Crystal & Symmetry & System & Theory & Result \\
\hline
Al2 Au3 La1 & P6/mmm & - & r²SCAN & ρ 10.84 g/cc; average nearest-neighbor distance 2.765 Å; length of lattice vector a 5.828 Å; lattice constant c 4.083 Å; average of the 8 shortest interatomic distances from the Au site 2.780 Å \\
Cd1 O2 Sn1 & Pmm2 & under 16 GPa & r2SCAN+D3(BJ) & ρ 8.426 g/cc; average nearest-neighbor distance 2.115 Å; minimum distance from O to its nearest neighbors 2.065 Å; d_max from O to its first coordination shell 2.484 Å; dilatation ΔV/V -22.48 % \\
Bi3 Ca1 Fe3 O12 Ti1 & R3 & - & HSE06 & ρ 7.240 g/cc; average nearest-neighbor distance 1.994 Å; length of lattice vector a 5.541 Å; lattice constant c 27.81 Å; average of the 12 shortest interatomic distances from the Ca site 2.834 Å \\
TiNi6Si & P4/mmm & - & r²SCAN & ρ 8.163 g/cc; average nearest-neighbor distance 2.454 Å; length of lattice vector a 3.534 Å; lattice constant c 6.972 Å; average of the 12 shortest interatomic distances from the Si site 2.459 Å \\